First-principles data

amorphous phase of In-Ga-Zn-O with 1:4:1 cation stoichiometry, 102 O atoms, non-defective cell, melt-quench realization 5 / HSE06 on r2SCAN geometries (remark: such values missed their lab check; a learned potential made the glass) / avg. ¹⁷O QCC magnitude (C_Q, all sites): 4.85 MHz / magnitude of the ¹⁷O quadrupole coupling constant C_Q averaged over the 78 atoms with 3 metal nearest neighbors: 5.38 MHz / magnitude of the ¹⁷O quadrupole coupling constant C_Q averaged over the 24 atoms with 4 metal nearest neighbors: 3.09 MHz